First-principles data

Tl4GeS4 (Cc) by r²SCAN -> bulk modulus K 17 GPa
Pb27Ti2IrO33 (P1) by r²SCAN+rVV10 -> bulk modulus K 27 GPa
HgCdPI (Pmma) by r²SCAN+rVV10 -> bulk modulus K 31 GPa
davemaoite (CaSiO3) (Pm-3m) by r²SCAN -> bulk modulus K 244 GPa [measured: bulk modulus 246 GPa (perovskite, third-order Birch-Murnaghan fit, X-ray diffraction compression)]
Sc2C (P-3m1) by r²SCAN -> bulk modulus K 82 GPa
Pt2AlTe6 (P-31m) by r²SCAN+D4 -> bulk modulus K 34 GPa
AgAlO2 (Pna21) by r²SCAN -> bulk modulus K 122 GPa
Rb2LiFeF6 (Fm-3m) by r²SCAN+U -> bulk modulus K 50 GPa